Simulation summary

A substitutional Sb impurity at the Co site in trigonal Co2AlSi2 [P-3m1] (1 of 12 replaced) was studied in r2SCAN, where its substitution energy equals 5.16 eV. Within DD-PBE0, rhombohedral K2ScTlI6 [R3] is found to have a calculated largest Eg near the Fermi energy of 3.861 eV and a calculated E_LUMO − E_HOMO of 3.861 eV. A substitutional Zn impurity at the Co site in hexagonal SrCo2Al9 [P6/mmm] (1 of 4 replaced) was studied in optB88-vdW (remark: doubtful: it includes the strain energy of another functional's geometry), where its substitution energy equals 3.00 eV. Within PBEsol+DMFT, monoclinic CoCrP2 [P2_1/m] is found to have a highest long-lived on-site d-electron moment in the paramagnetic (PM) phase of 0.309 μ_B, a largest equal-time local magnetic moment of any d shell of 1.887 μ_B and a mass enhancement factor of 1.321. Within HSE06, tetragonal CuIn2AsTe2 [I-4m2] is found to have a calculated largest Eg near the Fermi energy of 0.574 eV and a calculated E_LUMO − E_HOMO of 0.574 eV. tetragonal Ca3LaSn12 [P4/mmm] was studied in r²SCAN+rVV10, where its N(E) within ~0.4 eV of EF equals 0.425 states/eV per atom. tetragonal TaAsO5 [P4/n] was studied in OFR2, where its electron effective mass equals 0.61 m0. Within PBEsol, a substitutional Sn impurity at the In site in tetragonal InGaAl2Sb4 [I-4] (1 of 5 replaced) is found to have a calculated largest Eg near the Fermi energy of 0.471 eV and a calculated E_LUMO − E_HOMO of 0.000 eV. Within LDA, rhombohedral ScInGaAlO6 [R3] is found to have a hole effective mass mh* harmonically averaged over directions of 1.009 m0. Within HSE12, the (11-20) surface plane of trigonal CoAg [P3m1] (5.4 Å thick) (remark: doubtful: the cells may be in different spin or electronic states, so their differences needn't come from the stated change) is found to have a N(E) within ~0.2 eV of EF of 0.295 states/eV per atom, a spin polarisation near the Fermi level of -7.26 % and a largest atomic spin magnetic moment of 2.081 μ_B. Within PBEsol, a neutral O interstitial in Cu2AsO4 [I41/amd] (28-atom cell, from the pure elements) is found to have an energy of formation of 0.90 eV. Within LDA, a substitutional Ba impurity at the Rb site in cubic Rb2LiAlH6 [Fm-3m] (1 of 8 replaced) (remark: doubtful) is found to have a net μ_spin per cell of 0.370 μ_B and a largest atomic spin magnetic moment of 0.017 μ_B.